First-principles data

Calculations on Ni₃Be₂Si₄ (space group I4/mmm) with DFT (r2SCAN) yield a heat of formation of -0.23 eV atom⁻¹.